Simulation summary

compound; symmetry; functional; result
PtRu4Zr5; P4/mmm; r2SCAN; "EFG V_zz (Pt) -2.77 ×10²¹ V/m²; platinum electric field gradient (EFG) asymmetry parameter 0.00"
Ir7Er4Ge6; Im-3m; r2SCAN; "EFG V_zz (Ge) 0.59 ×10²¹ V/m²; absolute value of eQV_zz/h at the germanium nucleus 2.81 MHz; highest-frequency Ge NQR line 0.468 MHz"
PdInIrO6; P-31c; r2SCAN; "EFG V_zz (Ir) 20.2 ×10²¹ V/m²; iridium electric field gradient (EFG) asymmetry parameter 0.00"
Pt5Pd2La2Sb; P4/mbm; r2SCAN; "EFG V_zz (La) 1.22 ×10²¹ V/m²; lanthanum electric field gradient (EFG) asymmetry parameter 0.94; absolute value of eQV_zz/h at the lanthanum nucleus 6.06 MHz; highest-frequency La NQR line 1.18 MHz"
Y5IrAu2; Pbam; r2SCAN; "EFG V_zz (Ir) 45.6 ×10²¹ V/m²; iridium electric field gradient (EFG) asymmetry parameter 0.50; absolute value of eQV_zz/h at the iridium nucleus 901 MHz; highest-frequency Ir NQR line 469 MHz; EFG V_zz (Au) -26.9 ×10²¹ V/m²; gold electric field gradient (EFG) asymmetry parameter 0.46"
Ir2Sc4Si; R-3m; r2SCAN; "EFG V_zz (Ir) -6.53 ×10²¹ V/m²; iridium electric field gradient (EFG) asymmetry parameter 0.00; absolute value of eQV_zz/h at the iridium nucleus 129 MHz; highest-frequency Ir NQR line 64.4 MHz"
SnPt2Pd6; C2/m; r2SCAN; "EFG V_zz (Pt) -4.39 ×10²¹ V/m²; platinum electric field gradient (EFG) asymmetry parameter 0.17"
In4PtRhSc2; Amm2; r2SCAN; "EFG V_zz (Pt) 8.41 ×10²¹ V/m²; platinum electric field gradient (EFG) asymmetry parameter 0.32"
AuRhBa2; P21/m; r2SCAN; "EFG V_zz (Au) 25.6 ×10²¹ V/m²; gold electric field gradient (EFG) asymmetry parameter 0.56; absolute value of eQV_zz/h at the gold nucleus 339 MHz; highest-frequency Au NQR line 178 MHz"
HgAg2GeTe2S2; C2; r²SCAN+rVV10; "EFG V_zz (Ge) -1.76 ×10²¹ V/m²; germanium electric field gradient (EFG) asymmetry parameter 0.27; absolute value of eQV_zz/h at the germanium nucleus 8.33 MHz; highest-frequency Ge NQR line 1.38 MHz"
Zn3AuNi4; Pmma; r2SCAN; "EFG V_zz (Au) -2.92 ×10²¹ V/m²; gold electric field gradient (EFG) asymmetry parameter 0.43; absolute value of eQV_zz/h at the gold nucleus 38.6 MHz; highest-frequency Au NQR line 19.9 MHz"
AuTl5Cl8; I-4; r²SCAN+rVV10; "EFG V_zz (Au) 1.59 ×10²¹ V/m²; gold electric field gradient (EFG) asymmetry parameter 0.00; absolute value of eQV_zz/h at the gold nucleus 21.0 MHz; highest-frequency Au NQR line 10.5 MHz"
Ga2Pt2ZrCa; P-3m1; r2SCAN; "EFG V_zz (Pt) 34.9 ×10²¹ V/m²; platinum electric field gradient (EFG) asymmetry parameter 0.00"
IrNiTa2; P4/mmm; r2SCAN; "EFG V_zz (Ir) -10.7 ×10²¹ V/m²; iridium electric field gradient (EFG) asymmetry parameter 0.00; absolute value of eQV_zz/h at the iridium nucleus 212 MHz; highest-frequency Ir NQR line 106 MHz"
IrRh3V12; Pmmm; r2SCAN; "EFG V_zz (Ir) -0.11 ×10²¹ V/m²; iridium electric field gradient (EFG) asymmetry parameter 0.59; absolute value of eQV_zz/h at the iridium nucleus 2.17 MHz; highest-frequency Ir NQR line 1.14 MHz"
AuBiGd2O6; P-1; r2SCAN; "EFG V_zz (Au) 12.6 ×10²¹ V/m²; gold electric field gradient (EFG) asymmetry parameter 0.65; absolute value of eQV_zz/h at the gold nucleus 167 MHz; highest-frequency Au NQR line 89.2 MHz"